Task: estimate the r2SCAN result for the (010) surface plane of Bi3AsSe2 [C2/c] (6.9-Å-thick slab).
Answer: surface energy 0.39 J/m²

Task: estimate the r2SCAN result for the (100) surface plane of Hf4TiC5 (hafnium titanium carbide) [I4/m] (7.2-Å-thick slab).
Answer: surface energy 2.54 J/m²

Task: estimate the HSE06 result for the (100) surface of K4AgCl5 [I4] (4.8 Å film).
Answer: surface energy 0.16 J/m²

Q: What does HSE06 give for the (100) surface of Ga3NPAs [Imm2] (5.5 Å film)?
A: The surface energy is 0.81 J/m².